Computed values

We ran r2SCAN on an O vacancy paired with the H interstitial in quartz-type germanium oxide (charge -1, C2 symmetry, local vibrational mode: the highest of 4, mainly a stretch of O-H) (remark: the structure may be metastable in r2SCAN) and found that its 1D anharmonic fundamental frequency along this mode is 3518 cm^-1, its anharmonic first-overtone frequency is 6868 cm^-1, its anharmonically corrected fundamental band position after H-to-D exchange is 2591 cm^-1, its anharmonic H/D frequency ratio is 1.358 and its percentage change in wavenumber from harmonic to anharmonic is -4.4 %.
We ran r2SCAN on C at a substitutional site paired with the H interstitial in germanium (Ge) (at the measured lattice, charge 0, C3v symmetry, local vibrational mode: the highest of 4, mainly a stretch of C-H) and found that its 1D anharmonic fundamental frequency along this mode is 2366 cm^-1, its anharmonic first-overtone frequency is 4300 cm^-1, its anharmonically corrected fundamental band position after H-to-D exchange is 1808 cm^-1, its anharmonic H/D frequency ratio is 1.309 and its percentage change in wavenumber from harmonic to anharmonic is -11.8 %.
When a Li-for-Al substitution paired with the H interstitial in aluminum nitride (AlN) (charge +1, Cs symmetry, local vibrational mode: the only one, mainly a stretch of N-H) is calculated with r2SCAN (remark: the ground state's spin is unsure; the neighbours' giving way would lower it by roughly 1%), the 1D anharmonic fundamental frequency along this mode is 3339 cm^-1, the anharmonic first-overtone frequency is 6545 cm^-1, the anharmonically corrected fundamental band position after H-to-D exchange is 2459 cm^-1, the anharmonic H/D frequency ratio is 1.358 and the percentage change in wavenumber from harmonic to anharmonic is -3.9 %.
When a Si vacancy paired with the H interstitial in zircon-type ZrSiO₄ (charge -3, C1 but nearly Cs symmetry, local vibrational mode: the only one, mainly a stretch of O-H) is calculated with r2SCAN (remark: the neighbours' giving way would lower it by roughly 1%), the 1D anharmonic fundamental frequency along this mode is 3234 cm^-1, the anharmonic first-overtone frequency is 6223 cm^-1, the anharmonically corrected fundamental band position after H-to-D exchange is 2402 cm^-1, the anharmonic H/D frequency ratio is 1.346 and the percentage change in wavenumber from harmonic to anharmonic is -6.5 %.